PBEsol on r2SCAN geometries gives P substituting for Ru at the (111) coherent twin boundary in Ru (space group Fm-3m, no. 225) (remark: not checked against measurements; the reference site may not be converged) a segregation energy at the site closest to the fault plane (negative = bound) of 0.060 eV and a minimum segregation energy among sites near the fault, negative if attractive of -0.009 eV.